Calculated properties

Calculations on Pt5Cu7 (No. 65) with PBEsol (remark: without LO-TO splitting) yield a highest zone-center phonon frequency of 226 cm-1.